First-principles data

Calculations on a rearranged configuration of clean monoclinic ZrO$_2$(001) after Cl-for-O substitution (0.9 O nm⁻², 2 Cl per O) (1.07 nm² supercell) with r²SCAN+rVV10 yield a VBM of the upper half of the slab vs. vacuum of -8.27 eV and a LUMO level of the upper half of the slab relative to vacuum of -3.79 eV.

Calculations on the Cl$_\text{S}$-O$_\text{S}$ complex in 2H-MoS$_2$ (P6$_3$/mmc) (2H stacking, experimental cell dimensions, defect charge +1, trigonal C3v configuration) with r²SCAN yield a mean separation of the defect's oxygen atom from 3 neighbouring molybdenum atoms of 2.050 angstrom and a net integrated spin magnetization of 0 μB.

Calculations on the band of the Al-C stretch of CH3 bonded to Al (mixed with the rock of CH3 bonded to Al; one mode per cell) at the reacting site after the step AlMe3 → AlMe2* + Me* on bare rhodium (111) substrate (1.0 nm² surface cell) with GGA-PBEsol (remark: such values missed their lab check in r2SCAN+rVV10; the product may have lower forms) yield a harmonic frequency ω of 658 cm⁻¹.

With RPBE, we obtain for a 2-atom Re cluster on bare CoSi2(111), ending in a Si-Co-Si trilayer (lowest form found, unreacted with the surface) (remark: the same calculation in r2SCAN+rVV10 missed its lab check; rests on an intact structure that is metastable against reacting with the surface) a −E$_{form}$ per atom of the adsorbed cluster, relative to isolated adatoms (positive = stable) of -1.54 eV, a ΔE for detaching one adatom to infinite separation on the surface of -3.09 eV, an E/atom above the bulk metal of 2.19 eV and a cohesive energy per atom of the adsorbed cluster, including its bonding to the surface, vs. free atoms (positive = bound) of 4.86 eV.

Calculations on gaseous AlC10H17N2, the monomer of Al2(C9H14N2)2(Me)2 (C9H14N2 has SMILES CC(C)(C)[N-]Cc1ccc[n-]1) (derived from the crystal (space group C2/c, 4 formula units per primitive cell)) with rev-vdW-DF2 yield a dipole moment of 3.29 D.

Calculations on oxygen loss from adsorbed O$_3$ (O$_3$* → O$_2$* + O*) on the Ru(0001) slab carrying 1.9 preadsorbed C5H4Me groups per nm² (supercell area of 1.59 nm²) with harmonic transition-state theory on rev-vdW-DF2 (remark: this method missed its lab check on clean surfaces' barriers; an adsorbed state may be short-lived; no saddle, as the path falls straight to the products; may be too fast, as any rise to the separated fragments isn't counted; a reactant or product has no intact minimum) yield a log₁₀(k_−1/s⁻¹), reverse step, per site with θ = 1 for each reacting adsorbate, T = 300 °C of -11.4.

Calculations on an O atom (bonded to 2 Ga and 1 Zn; 3.15 Å from the defect) at interstitial H (charge +1; as a hydroxyl; nearest metals Ga at 2.3 Å, In at 2.5 Å, Zn at 2.5 Å, In at 2.8 Å and In at 3.4 Å) in a-InGaZnO$_4$ with r²SCAN (remark: not checked against measurements; a learned potential made the glass; includes a lasting rearrangement of the glass; without the cell's charged background, about 0.2 eV higher per unit of positive charge; with the core hole its sign may differ) yield an initial-state O 1s core-level binding energy shift relative to the O average in the defect-free film of 0.40 eV and an initial-state O 1s core-level shift (CLS) from the same atom's binding energy in the pristine structure of -0.11 eV.

Calculations on Fe on Mg's site in MgO (Fm-3m) (charge -1, spin 3/2, about D2h symmetry, nucleus: Fe with 6 O at 2.22 to 2.23 Å, part of the defect and with the most spin) with HSE (remark: transition-metal guests' couplings missed their lab check; the orbital term is left out, and may be large) yield an isotropic component of the ⁵⁷Fe A tensor of -22.0 MHz and an anisotropic ⁵⁷Fe hyperfine coupling constant b (A∥ = a + 2b) of -3.77 MHz.

Calculations on the etch step (*Ge)(*GeCl)(*Si)SiCl → the surface without it + SiCl2(g) (SiCl2 leaving, with its neighbour's Cl; once the site has reacted with 1 Cl2) on bare Si$_{0.5}$Ge$_{0.5}$(100) surface, buckled-dimer p(2×2) phase (cell area 1.22 nm²) with r²SCAN+rVV10 (remark: its k-points omit Γ, so the gap may be too wide; one random arrangement of the alloy) yield a vacuum-aligned HOMO level of the starting slab of -5.67 eV and a vacuum-aligned LUMO level of the starting slab of -5.00 eV.

Calculations on a top La atom (originally bonded to 8 Cl) carrying 2 THF on (10-10)-oriented LaCl$_3$ surface (1.96 nm² supercell) with r²SCAN+rVV10 (remark: a state may be metastable) yield a La Bader charge of 2.22 e, a total Bader charge of the ligands of 0.08 e, a Δz of the La atom (positive outward) of 0.70 angstrom, a d$_{min}$(La–surface) of 2.92 angstrom and a number of remaining La–surface bonds of 7.

With r²SCAN-D4/SMD//B3LYP-D4, we obtain for the Si-O bond-breaking step in wet etching of Hf silicate by aqueous HF plus H$_3$O⁺ (cluster model SiF$_3$-OHf(OH)$_3$) (3 more waters included explicitly, 1 mol dm⁻³ etchant with its components already associated, proceeds associatively) (remark: this method missed its lab check; the metal has fewer neighbors than in many solids, so may react far more easily than its film; the metal may hold too few waters; forms with a further bridge, which can be much lower, were left out) a maximum Gibbs energy rise from the reactants or any minimum to a later transition state at 25 °C of 38.7 kJ/mol and a decadic logarithm of the Eyring–Polanyi rate per bond in s⁻¹ at 25 °C with the pre-formed etchant complex at 1 mol dm⁻³ of 6.0.

With r²SCAN, we obtain for an O atom (bonded to 2 Ga and 1 Zn; 2.70 Å from the defect) at interstitial H (charge -1; as a hydroxyl; nearest metals Zn at 2.2 Å, Zn at 2.3 Å, Ga at 2.4 Å, Ga at 2.5 Å and Zn at 2.6 Å) in a-Ga-Zn-O (cation ratio Ga:Zn = 1:1) (remark: not checked against measurements; a learned potential made the glass; metals trap two of the electrons; includes a lasting rearrangement of the glass; without the cell's charged background, about 0.2 eV higher per unit of positive charge; with the core hole its sign may differ) an initial-state O 1s core-level binding energy shift relative to the O average in the defect-free film of -0.13 eV and an initial-state O 1s core-level shift (CLS) from the same atom's binding energy in the pristine structure of 0.34 eV.